Simulation summary

## Pt(110) with a ScAlN$_{2}$(110) overlayer
r2SCAN+rVV10 results
remark: an idealized interface; this method failed its lab check
inverse interface capacitance 1/C$_{i}$ (ions frozen): -1.4 m²/F
ΔEOT (frozen ions): -0.5 Å

## Mg_Al, Mg_Ga or Mg_In at the In$_{0.5}$Al$_{0.5}$As/In$_{0.5}$Ga$_{0.5}$As(001) interface, areal density 1.44 × 10¹⁴ cm⁻²
HSE06 results
segregation energy from bulk In$_{0.5}$Ga$_{0.5}$As: 0.03 eV
segregation energy from bulk In$_{0.5}$Al$_{0.5}$As: -0.11 eV
energy of partitioning from In$_{0.5}$Ga$_{0.5}$As into In$_{0.5}$Al$_{0.5}$As: 0.14 eV